1. Ge, substitutional W impurity (WGe), neutral charge state, spin magnetic moment 2 μ_B: r²SCAN + T-matrix and Boltzmann transport (remark: this method missed its lab check; leaves out scattering by the defect's spin or reorientation) threshold defect concentration (lowering the lattice thermal conductivity at 300 K by 10%) 9.4e+18 cm⁻³, threshold defect concentration (lowering the lattice thermal conductivity at 300 K by 50%) 1.8e+20 cm⁻³
2. Si(100)-(2×1), with one NH2 and one H on each dimer, and every NH2 on the same side of the row, band of the symmetric C-H stretch of CH3 bonded to Si (3 modes per cell) at the reacting site after the step N-H* + SiMe3(NMe2) → N-SiMe3* + HNMe2, 1.2 nm² cell: r²SCAN+rVV10 (remark: not checked against measurements; this method's intensities are noisy on Si and Ge, and weak ones by twofold or more; the product may have lower forms) infrared intensity (per cell, field normal to the surface) 1.0 km/mol
3. gaseous IrMe(CO)3, name: tricarbonyl(methyl)iridium: ωB97M-V//ωB97X-D3(BJ) change in the cation's energy on relaxing from the neutral's geometry -0.20 eV, change in the anion's energy on relaxing from the neutral's geometry -0.14 eV
4. layered hexagonal (held flat) ZnO, clamped to the wurtzite phase's (0001) plane at +2% biaxial strain: r²SCAN+rVV10 effective coordination number of Zn 3.5, mean bond length of Zn 1.928 Å, effective coordination number of O 3.5, mean bond length of O 1.928 Å
5. β-Ga2O3 in C2/m, Ir on Ga's site, on the 4i site with 6 O neighbours at a mean 2.00 Å: r2SCAN (remark: the spin is unsure) unpaired electrons (charge +2) 2, unpaired electrons (charge +1) 1, unpaired electrons (charge 0) 0.0, local moment on the Ir atom (charge +2, in its PAW sphere) 1.13 μB, local moment on the Ir atom (charge +1, in its PAW sphere) 0.68 μB
6. amorphous Ti₃Al (a-Ti₃Al), structure obtained by quenching the liquid: r²SCAN on PBEsol geometries (remark: a learned potential made the glass) density of states at the Fermi level 1.1 states/(eV atom), energy above the P63/mmc crystal 0.207 eV/atom
7. the gas-phase dissociative ionization e⁻ + nBuSH → nBu + SH⁺ + 2 e⁻, parent molecule: 1-butanethiol: CCSD(T)//ωB97X-D3(BJ) (remark: not checked against measurements) thermochemical threshold energy at 0 K 13.47 eV
8. single Co adatom on one layer of pseudomorphic Ru on Ta(110): transition-state theory on PBEsol (remark: not checked against measurements; it's partly embedded in the top layer; functionals disagree on its spin; the clean slab's structure differs between functionals; the added element's arrangement is assumed; the prefactor is assumed, and may be tenfold off) rate per path of hopping in the easiest direction (25 °C) 870 s⁻¹, rate per path of hopping in the easiest direction (100 °C) 100000 s⁻¹, rate per path of hopping in the easiest direction (250 °C) 2.6e+07 s⁻¹, rate per path of hopping in the easiest direction (400 °C) 6.1e+08 s⁻¹
9. magnesium interstitial in amorphous Si₂N₂O, in charge state 0, mean value across supercells: r2SCAN (remark: not checked against measurements; a learned potential made the glass; a lower path may be missing; the guest binds to a flaw of the glass in some cells) barrier to migrate 10 Å from its lowest site 3.28 eV
10. amorphous In-Ga oxide (In:Ga = 3:1), O atom (bonded to 3 In and 1 Ga at 1.86 to 2.26 Å), defect-free, quenched sample 2: HSE06 on r²SCAN geometries (remark: such values missed their lab check; a learned potential made the glass) quadrupole coupling C_Q of ¹⁷O -2.36 MHz
11. Ir in Fm-3m, Pt solute atom at an Ir lattice site, coherent TB on (111),: r2SCAN Bader charge of Pt (on the site nearest the fault plane) -0.19 e, distance from Pt to its nearest atom (on the site nearest the fault plane) 2.737 Å, Bader charge of Pt (far from the fault) -0.17 e, distance from Pt to its nearest atom (far from the fault) 2.74 Å, relaxation volume (far from the fault) 1.0 Å³
12. aqueous conversion of [Mn(OH)3(H2O)]⁻ (distorted tetrahedral, sextet) to [Mn(OH)3]⁻ (trigonal planar, sextet), H₂O(l) used to balance the equation: PBE0-D3(BJ)/SMD//B3LYP-D4 with no outer waters (remark: not checked against measurements) standard Gibbs energy change at 25 °C 7.7 kJ/mol
13. amorphous InGaZnO₄ quenched at 270 K/ps, O atom (bonded to 2 In and 2 Ga; 3.27 Å from the defect) at an O vacancy holding two H (charge 0; as two H on metals; the missing O was bonded to 2 Ga and 1 Zn; nearest metals Zn at 1.8 Å, Ga at 2.0 Å, Ga at 2.2 Å, In at 3.6 Å and Zn at 3.7 Å): r2SCAN (remark: such values missed their lab check; a learned potential made the glass; includes a lasting rearrangement of the glass) quadrupole coupling C_Q of ¹⁷O 1.43 MHz, field-gradient asymmetry η 0.64
14. wurtzite AlN with 8.33% Be and 8.33% Si on the cation sublattice, stress-free, Al₄₀Be₄Si₄N₄₈ SQS supercell, one configuration: HSE06 (remark: the same calculation in r2SCAN+rVV10 missed its lab check) optical permittivity perpendicular to c 4.17, optical permittivity along c 4.37
15. gas-phase ion-pair formation e⁻ + Mo(NtBu)Cl2 → MoCl2⁻ + NtBu⁺ (rearranged) + e⁻: r²SCAN-D4//ωB97X-D3(BJ) (remark: not checked against measurements) thermochemical threshold energy at 0 K 8.42 eV
16. amorphous SiO₂ surface bearing 4.1 OH groups per nm², reaction O-H* + HfCl4 → O-HfCl3* + HCl at a full inhibitor layer of butanoic acid (bound by nPrCOOH + OH* → C4H7O2* + H2O; 3.4 per nm²), less one molecule per cell,, A = 1.45 nm², P = 10 Pa: transition-state theory on HSE06-D3(BJ)//r²SCAN+rVV10 (remark: not checked against measurements; one patch of a glass that a learned potential made; the separated products may be too high; the slab has a lower form; with estimated vibrations) Arrhenius activation energy of desorption of the gaseous product (250 °C) 0.44 eV, log10 of the rate constant of desorption of the gaseous product in s⁻¹ (250 °C) 11.4
17. P42/nmc-phase HfO₂ whose cation sites are 3.12% Ca and whose O sites are 1.56% vacant, the vacancies compensating the dopant, film constrained in plane to the (111) net of the polar phase, biaxially strained by -1%, own lowest-energy orientation, alloy modeled by one Hf₃₁CaO₆₃ SQS: r2SCAN (remark: the same calculation in r2SCAN+rVV10 missed its lab check; the tetragonal cell is distorted, and is tetragonal only on average) mean static permittivity (at fixed strain) 33.0, static permittivity normal to the film (at fixed strain, with its fourfold axis at about 55° to the film's normal) 37.0, lowest principal static permittivity (at fixed strain) 20.1, middle principal static permittivity (at fixed strain) 34.3, highest principal static permittivity (at fixed strain) 44.5
18. defective α-AlF₃(01-12) surface with one AlF₃ added as an ad-unit, added Al atom (originally bonded to 5 F) carrying 3 hfac (the surface has 3 F fewer), surface area of 1.92 nm² per cell: r²SCAN+rVV10 (remark: a state may be metastable) Bader charge of the Al atom 2.64 e, total Bader charge of the ligands -2.62 e, outward displacement of the Al atom 0.75 Å, length of the Al atom's shortest bond to the surface 1.79 Å, number of the Al atom's remaining bonds to the surface 2
19. 1 ML H(fcc)/Ru(0001), surface Ru atom (bonded to H and 9 Ru, and to N of the adsorbate; level with the adsorbate-free surface's top heavy atom) beside reacted Co(CO)3(NO) (turned into C3HCoNO4 (with H from the slab, on H and Ru)), θ = 0.99 nm⁻²: PBEsol ΔSCF on r²SCAN+rVV10 geometries (remark: its lab check passed, but had no case like this; other products may be lower) core-level Ru 3d5/2 binding energy (from the Fermi level, calibrated to one measured line) 280.00 eV, core-level Ru 3d5/2 binding-energy shift (relative to the substrate's own line) 0.00 eV
20. the reaction SiClF3* → SiClF2* + F* on Si-terminated IrSi(011) (axes b < a < c): r²SCAN+rVV10//rev-vdW-DF2 (remark: the same calculation in rev-vdW-DF2 missed its lab check) activation barrier from the adsorbed reactant 0.61 eV, energy of the transition state relative to the gas-phase reactant 0.22 eV
21. amorphous In-Ga-Zn-O (In:Ga:Zn = 1:4:1), O atom (neighbours Ga at 1.83 Å (which has 4 O), Ga at 1.87 Å (5 O), In at 2.16 Å (5 O); 3.25 Å from the defect) at an O vacancy (charge +1; the missing O was bonded to 1 Ga and 2 Zn; nearest metals Zn at 1.6 Å, Ga at 2.0 Å, Zn at 2.2 Å, Ga at 3.2 Å and In at 3.6 Å): r2SCAN (remark: not checked against measurements; a learned potential made the glass; this form is never the stable one in HSE06) isotropic ¹⁷O hyperfine coupling -25.7 MHz, principal ¹⁷O hyperfine value (smallest in size) -15.5 MHz, principal ¹⁷O hyperfine value (middle in size) -16.0 MHz, principal ¹⁷O hyperfine value (largest in size) -45.7 MHz
22. Sc(cyclo[CCHCHCHCH])Cp adsorbed on Al/Sc-terminated Al3Sc(111): RPBE//rev-vdW-DF2 (remark: the same calculation in rev-vdW-DF2 missed its lab check) formation energy (against Sc(s), CH4(g) and H2(g)) 10.77 eV
23. aqueous cleavage of the Hf-O bond of Hf(OH)3-OAl(OH)2(H2O) (a cluster model of doped or mixed HfO2) by H3PO4, 3 extra explicit H2O, [etchant] = 1 M, incoming ligand coordinates to the metal first: r²SCAN-D4/SMD//B3LYP-D4 (remark: this method missed its lab check; the change with temperature is unreliable; the metal has fewer neighbors than in many solids, so may react far more easily than its film; the metal may hold too few waters; ωB97M-V's barriers on metals are below measured ones; forms with a further bridge, which can be much lower, were left out) log10 of the Eyring rate per bond in s⁻¹ (80 °C, 1 mol/L of etchant) 4.9, log10 of the Eyring rate per bond in s⁻¹ (160 °C, 1 mol/L of etchant) 6.2
24. HfO₂:Sc (Pca2₁, 6.25% cation-site substitution, 1.56% of O sites vacant for charge balance), (001) film, ε_xx = ε_yy = +3%, single SQS cell (Hf₃₀Sc₂O₆₃): HSE06 on r²SCAN+rVV10 geometries (remark: not checked against measurements) calculated band gap (counting any defect levels) 5.10 eV
25. amorphous In-Ga-Zn oxide (In:Ga:Zn = 10:1:1), In atom (neighbours O at 2.11, 2.21, 2.22, 2.34 and 2.46 Å; H at 1.84 Å; nearest metal In at 3.36 Å; 1.84 Å from the defect) at an O vacancy holding two H (charge 0; as two H on metals; the missing O was bonded to 3 In; nearest metals In at 1.7 Å, In at 2.3 Å, In at 2.3 Å, In at 3.1 Å and In at 3.6 Å): r2SCAN (remark: such values missed their lab check, which had only other elements; a learned potential made the glass; the sign means little, as η is near 1) quadrupole coupling C_Q of ¹¹⁵In -258 MHz, field-gradient asymmetry η 0.91
26. gas-phase dissociation HfCl(OMe)2⁻ → HfCl(OMe)⁻ + OCH3: ωB97M-V//ωB97X-D3(BJ) (remark: not checked against measurements) dissociation energy at 0 K 4.85 eV
27. the gas-phase reaction Sn(NMe2)3(OH) → Sn(NMe2)2(OH) + NMe2: a collision-limit estimate on r²SCAN-D4//PBE0-D3(BJ) (remark: not checked against measurements) log10 of an upper bound on the high-pressure rate constant in s⁻¹ (200 °C) 0.2, log10 of an upper bound on the high-pressure rate constant in s⁻¹ (300 °C) 3.7, log10 of an upper bound on the high-pressure rate constant in s⁻¹ (400 °C) 6.1
28. elementary step RhF₂* + * → RhF* + F* on Rh(111): r²SCAN+rVV10//rev-vdW-DF2 (remark: the same calculation in rev-vdW-DF2 missed its lab check; no saddle, as the path falls straight to the products; the slab's lower magnetic state isn't used) energy of the proposed path's top above the adsorbed reactant 0.61 eV
29. O-site N dopant in amorphous InGaZnO (In/Ga/Zn = 1/3/2), on a host O site, original nearest neighbours Ga (1.86 Å), Ga (1.89 Å) and In (2.19 Å): HSE06 (remark: a learned potential made the glass; not checked against measurements, and a related check on crystals missed; a single hole may be bound too weakly; one site in one model; includes a lasting rearrangement of the glass) effective correlation energy U -0.94 eV
30. Mo in Im-3m, Pt substituting for Mo at the unstable stacking fault for 1/2[11-1] slip on (112): r2SCAN Bader charge of Pt (on the site nearest the fault plane) -1.30 e, distance from Pt to its nearest atom (on the site nearest the fault plane) 2.676 Å, Bader charge of Pt (far from the fault) -1.36 e, distance from Pt to its nearest atom (far from the fault) 2.78 Å, relaxation volume (far from the fault) -0.3 Å³
31. ScCu₂Si₂ in I4/mmm, DFT-r2SCAN optimised crystal structure: LAK + Boltzmann transport with a constant mean free path (remark: the same calculation in r2SCAN missed its lab check) apparent carrier density from the size of the mean Hall coefficient at 295 K 3.85 ×10²² cm⁻³, Hall mobility at 295 K per nm of mean free path 0.878 cm²/(V s)
32. SiO2 on the polar faces of 4H-SiC (model 4), Si atom (bonded to 4 C at 1.88 to 1.89 Å; 6.4 Å into the 4H-SiC from the interface at the C face (000-1) of 4H-SiC) in a stack: HSE06 (remark: one small model of the interface) intrinsic-atomic-orbital (IAO) charge of Si (ground state) 1.05 e